DFT results

According to r²SCAN, a neutral Cd vacancy (site 3 of 3) in CsLiCd3O4 (Cm) (27-site supercell) has a total spin magnetic moment of the cell of 2 Bohr magnetons and a maximum local spin moment of 0.301 Bohr magnetons. According to HSE, an In atom occupying a Ga lattice site (site 3 of 3) in ordered Ga0.5Al0.5P (C2) (1/9 substitution) (remark: doubtful: it includes the strain energy of another functional's geometry) has a substitution energy E_sub of 0.52 eV. At the r2SCAN-L level, LaNiAu2 (Cmcm) (remark: doubtful: it includes the strain energy of another functional's geometry) shows an E_form of -0.60 eV per atom. At the r²SCAN level, the (100) surface of La2Ag2O5 (C2/m) (18.4 Å thick film) shows a mean nearest-neighbour distance of 2.154 Å, a z_max − z_min of the slab's atomic positions of 16.75 Å and a min. internuclear distance of 2.058 Å. According to rev-vdW-DF2, neutral antisite Sc on the Hf sublattice in ScHf6N8 (Fm-3m) (30-atom supercell, elemental reference states) (remark: doubtful: it includes the strain energy of another functional's geometry) has a formation energy E_f of -0.08 eV. According to GGA-PBEsol, the (10-11) surface of HfV6Sn6 (P6/mmm) (8.3 Å thick film) has an electron work function of 4.45 eV. According to HSE, a neutral Ru interstitial in RuNiAl12 (Amm2) (28-site supercell) has a DOS near E_F (about ±0.4 eV) of 0.313 states/eV per atom. According to GGA-PBEsol, a (001) film of TiTa2Ge6 (about 14 Å thick ({0001} on the underlying hexagonal axes), with Nb for the outermost Ta) has a mean nearest-neighbour distance of 2.630 Å, a height difference Δz between the highest and lowest atoms of 11.45 Å and a shortest interatomic distance between a substituted site and the remainder of the film of 2.575 Å. According to r²SCAN, the (010) surface of WSb2S (C2/m) (7.9 Å film) has a mean nearest-neighbour distance of 2.545 Å, a z_max − z_min of the slab's atomic positions of 6.910 Å and a min. internuclear distance of 2.254 Å. According to GGA-PBEsol, Ca2Pt3Cu (R-3m) has a DOS near E_F (about ±0.4 eV) of 0.504 states/eV per atom. According to r²SCAN, an As atom occupying a Si lattice site in SrAgSi (P6_3/mmc) (1/8 substitution) has an a-axis length of 4.366 Å, a cell parameter along the c axis of 9.165 Å, an average distance from the impurity site to the 3 nearest atoms of 2.587 Å and a volume change per atom of -0.196 %. According to DFT-LDA, the (100) surface of Cs2PtF4Cl2 (I4/mmm) (3.5 Å film) has an electron affinity (EA) of 4.27 eV.